We ran DFT-r2SCAN on tetragonal Cu2O2Sr [I41/amd] and found that its cell volume per atom is 14.6 Å3/atom. We ran r2SCAN+rVV10 on tetragonal BaLa2Se4 [I-42d] and found that its cell volume per atom is 28.3 Å3/atom.